SnTiHfS₆ in Cm; LDA (VWN) (remark: doubtful: it includes the strain energy of another functional's geometry); energy of mixing from HfSn2S6 and HfTi2S6 in the C2/m structure: 20.25 meV/atom